| crystal | symmetry | case | theory | remark | result |
|---|---|---|---|---|---|
| In3Ti(100) surface | I4/mmm | 8.3 Å thick film | HISS | doubtful: it includes the strain energy of another functional's geometry | E_surf 1.15 J m-2 |
| CaCu3O4 | Cmmm | - | r2SCAN+rVV10 | - | formation enthalpy -1.37 eV per atom |
| V5W4Cr | P4/mmm | (110) surface, 8.5 Å film | HSE12s | - | near-Fermi-level density of states (DOS, window half-width ≈ 0.2 eV) 0.723 states/eV per atom |
| AlBaGeZn2 | I4mm | - | MACE-MPA-0 (machine-learned potential) | without LO-TO splitting | highest-frequency Γ mode without LO–TO splitting 265 1/cm |
| EuI4La | C2/c | Hf replacing Eu (HfEu), substituted fraction x = 1/4 | PBEsol | - | ⟨dNN⟩ (dopant site, 8-fold coordination) 3.178 angstrom; relative change in mean atomic volume 5.292 % |
| CuPd9Zr2 | P4/mmm | neutral Pd monovacancy (VPd) (site 4 of 4), relative to the pure elements, supercell of 24 atoms | r2SCAN | - | defect formation energy 1.71 eV |
| HgNaO4P | Cmcm | S replacing O (SO) (site 2 of 2), substituted fraction x = 1/16 | PBEsol | - | substitution energy E_sub 2.93 eV |
| SiAsS | P-1 | sheet, 2 layers | HSE06+D3 | - | energy of cleavage 0.21 J m-2 |
| Al4Co3(0001) surface | R-3m | 19.2 Å thick film | PBEsol | - | E_surf 1.85 J m-2 |
| Cu2SiTe3(100) surface | Imm2 | 4.2 Å thick film | vdW-DF3-opt1 | - | computed energy band gap 0.76 eV |
| AlHfNi(10-10) surface | P-62m | 5.9 Å thick film | PBEsol | - | near-Fermi-level density of states (DOS, window half-width ≈ 0.2 eV) 0.893 states/eV per atom |
| PtS4Te | P-1 | - | r2SCAN+rVV10 | - | K0 38 GPa |